When substitutional Cu on the B site in hexagonal B2Nb (P6/mmm) is calculated with RPBE on r2SCAN geometries (remark: not checked against measurements), the dissolution energy of Cu with elemental bulk Cu and B as reference states is 1.47 eV.
We ran rev-vdW-DF2//r2SCAN+rVV10 on AlCl3 adsorbed on hydroxylated wurtzite ZnO(10-10), with 3.0 terminal OH, 3.0 bridging OH and 3.0 H2O per nm² (coverage 0.75 per nm², intact) (remark: not checked against measurements; counts from the monomer, though the vapour can be largely dimers; a bond of the surface opens) and found that its E$_{ad}$ (negative values indicate attraction to the surface) is -2.23 eV.
We ran PBE0-D3(BJ)/SMD//B3LYP-D4 on the aqueous reaction of OH⁻ with the borosilicate glass model cluster SiF$_3$-OB(OH)$_3$⁻ to break the Si-O bond (3 additional explicit water molecules, 1 M etchant, associative mechanism) (remark: this method missed its lab check; continuum solvation is poor at so high a charge) and found that its ΔG(INT3, adduct) vs. separated reactants at 25 °C is -10.9 kJ/mol, its G(TS4) − G(separated reactants) for Si-O cleavage at 25 °C is 3.4 kJ/mol and its Gibbs free energy of the product complex relative to the separated reactants at 25 °C is -40.8 kJ/mol.
When the gas-phase dissociative electron attachment e⁻ + AsCl2(NEtMe) → AsCl(NEtMe) + Cl⁻ is calculated with CCSD(T)//ωB97X-D3(BJ) (remark: not checked against measurements), the 0 K thermochemical limit for the reaction is -0.20 eV.
When the reaction Al(CH3)3* → Al(CH3)2* + CH3* on Al/Ni-terminated NiAl(110) precovered with 7.5 CH3 per nm² (0.94 nm² cell) is calculated with RPBE//rev-vdW-DF2 (remark: the barrier may be too high, as the path starts above the reactants' lowest state; the saddle has no imaginary mode on a rigid slab; the reactant is unbound in this method, so this means little), the transition-state energy relative to the adsorbed reactant is 2.19 eV.
We ran r2SCAN on an O atom (bonded to 1 In and 3 Zn; 3.61 Å from the defect) at an O vacancy holding two H (charge +2; as one H on metal and a hydroxyl; the missing O was bonded to 1 In and 3 Zn; nearest metals Zn at 1.9 Å, Zn at 1.9 Å, In at 2.4 Å, Zn at 2.5 Å and Zn at 3.0 Å) in amorphous ternary oxide containing indium and zinc in a mole ratio of 1 to 3 (remark: not checked against measurements; a learned potential made the glass; without the cell's charged background, about 0.2 eV higher per unit of positive charge; with the core hole its sign may differ) and found that its initial-state O 1s core-level binding energy shift relative to the O average in the defect-free film is 0.26 eV and its initial-state O 1s core-level binding energy shift relative to the same atom in the defect-free structure is 0.08 eV.
When the reaction Si-C + H2O → Si-OH + H-C of one molecule with one Si-C bond in hydrogenated amorphous silicon carbon nitride (SiCN:H) with 39 at.% H (model composition Si$_{36}$N$_{22}$C$_{28}$H$_{54}$) (single typical site: bond length 1.9 Å, Si under attack with 1 N and 3 C neighbors, departing C with 1 H and 3 Si neighbors and angles to the bond of 104°, 110° and 121°) is calculated with transition-state theory on r2SCAN+rVV10 (remark: not checked against measurements; the glass is a bond-switching model; no tunnelling or back reaction), the log10 of the pre-exponential factor in s⁻¹ at 900 °C, including the zero-point contribution is 12.9.
We ran r2SCAN on r2SCAN+rVV10 geometries on the reaction Ga-O + H2 → Ga-H + H-O of one molecule with one Ga-O bond in amorphous InGaZnO$_4$ network (at one 2.13 Å bond picked for a low transition state, with the attacked Ga bonded to 5 O, and the leaving O to 2 Zn, 1 In and 1 Ga at angles of 93°, 121° and 129° to the bond) (remark: barely checked against measurements; a learned potential made the glass; probably about 0.2 eV too low, to judge by coupled cluster on molecules; the search is unsure in glasses with a metal; reducing the cations instead may be far more favourable) and found that its relative TS energy ΔE$_{TS}$ (w.r.t. the gas-phase reactant and guest-free glass) is 1.14 eV and its reaction barrier measured from the molecule's most stable state beside the bond is 0.50 eV.
When gaseous TaF5(AsH3) (name: (arsine)pentafluorotantalum) is calculated with ωB97X-D3(BJ), the shortest centre–ligand Ta–F bond distance is 1.855 angstrom, the maximum Ta–F distance (central atom to ligand) is 1.887 angstrom, the r(Ta-As) is 2.808 angstrom, the smallest As–Ta–F valence angle is 80 °, the widest angle at tantalum between Ta–As and Ta–F bonds is 179 ° and the smallest ∠(F–Ta–F) is 88 °.
When zb-Al$_{0.75}$Sc$_{0.25}$N:B with B on 12.5% of cation sites (zero pressure, one Al$_{30}$Sc$_{12}$B$_6$N$_{48}$ SQS) is calculated with LDA (remark: not checked against measurements), the a lattice parameter is 4.393 angstrom.
When the reaction RuO(EtCp)* → Ru(EtCp)* + O* on Ru(10-15) is calculated with optB88-vdW//rev-vdW-DF2 (remark: this method puts whole depositions too far uphill), the surface reaction energy ΔE, each adsorbate in its own cell is -0.93 eV.
When solid Al(C9H19N2)2Cl (C9H19N2 has SMILES CCC(=NC(C)C)[N-]C(C)C) (molecular crystal, space group C2/c, Z = 2 in the primitive cell) is calculated with r2SCAN+rVV10//rev-vdW-DF2 (remark: the same calculation in rev-vdW-DF2 missed its lab check on differences between like compounds), the ΔE$_{sub}$ (static, no vibrations) is 139.5 kJ/mol and the ΔH$_{subl}$ at 298 K (est., static energy less 2RT) is 134.6 kJ/mol.